1. Ag2CdGeS4 [I-4], on the lattice of Ag2ZnGeS4: r²SCAN mean distance to the nearest neighbour 2.309 Å, mean distance from the Cd site to its 4 nearest neighbours 2.481 Å
2. Ir₂PdLi₃ [Cmmm], in the Ir₂PdZn₃ lattice: r²SCAN mean distance to the nearest neighbour 2.486 Å, mean distance from the Li site to its 8 nearest neighbours 2.619 Å
3. Pt₂Cu₃Al₃ [P6̄2m], in the Ni₂Cu₃Al₃ lattice: r²SCAN mean distance to the nearest neighbour 2.447 Å, mean distance from the Pt site to its 11 nearest neighbours 2.546 Å
4. InAl₂BN₄ [P4̄2m], +3.6% strain along the [001] axis, no transverse cell relaxation: r²SCAN mean distance to the nearest neighbour 1.801 Å, shortest distance from N to its first shell of neighbours 1.687 Å, longest distance from N to its first shell of neighbours 1.687 Å
5. Ti₄NO [P2/m], in the Ti₄CO lattice: PBEsol mean distance to the nearest neighbour 2.085 Å, mean distance from the N site to its 6 nearest neighbours 2.083 Å
6. In₆ZnGeN₈ [P4̄2m], in the Sc₆ZnGeN₈ lattice: r²SCAN mean distance to the nearest neighbour 1.997 Å, mean distance from the In site to its 4 nearest neighbours 2.122 Å
7. GaAl₆BN₈ [P4̄m2], +2% biaxial strain parallel to (001), zero out-of-plane strain: r²SCAN mean distance to the nearest neighbour 1.825 Å, shortest distance from Ga to its first shell of neighbours 1.974 Å, longest distance from Ga to its first shell of neighbours 1.974 Å
8. Na₂SnGeCl₆ [R3], -1.5% strain along the [11̄00] axis, no transverse cell relaxation: r²SCAN mean distance to the nearest neighbour 2.530 Å, shortest distance from Sn to its first shell of neighbours 2.570 Å, longest distance from Sn to its first shell of neighbours 2.574 Å
9. RbAu [Fm3̄m], in the CsAu lattice: HSE06 mean distance to the nearest neighbour 3.722 Å, mean distance from the Rb site to its 6 nearest neighbours 3.722 Å
10. KLa2NbO6 [C2/m], +2% biaxial strain in the (001) plane, other dimensions held: HSE06 mean distance to the nearest neighbour 2.137 Å, shortest distance from K to its first shell of neighbours 2.680 Å, longest distance from K to its first shell of neighbours 3.129 Å
11. w-BN [P63mc], +3.38% shear strain between [1-100] and [11-20]: r²SCAN mean distance to the nearest neighbour 1.545 Å, shortest distance from N to its first shell of neighbours 1.545 Å, longest distance from N to its first shell of neighbours 1.578 Å
12. BaGeAs₂O₈ [C2/m], +1% biaxial strain parallel to (001), zero out-of-plane strain: HSE06 (remark: doubtful: two programs disagree under PBEsol) mean distance to the nearest neighbour 1.785 Å, shortest distance from As to its first shell of neighbours 1.655 Å, longest distance from As to its first shell of neighbours 1.709 Å
13. Cs2K2BeSb2 [R-3m], on the lattice of Cs2K2BeAs2: r²SCAN mean distance to the nearest neighbour 2.966 Å, mean distance from the Sb site to its first shell of neighbours 2.204 Å
14. K₂TaRuO₆ [Fm3̄m]: r²SCAN (remark: not the ground state; doubtful: the cells may be in different spin or electronic states, so their differences needn't come from the stated change) mean distance to the nearest neighbour 2.126 Å, lattice constant a 7.889 Å
15. RbNaTeCl6 [P312], -3.6% uniaxial strain along [1-100], other dimensions held: r²SCAN mean distance to the nearest neighbour 2.652 Å, shortest distance from Na to its first shell of neighbours 2.748 Å, longest distance from Na to its first shell of neighbours 2.750 Å
16. Sn4Si3C [P3m1], +2.25% biaxial strain in the (0001) plane, other dimensions held: r²SCAN mean distance to the nearest neighbour 2.425 Å, shortest distance from C to its first shell of neighbours 2.227 Å, longest distance from C to its first shell of neighbours 2.483 Å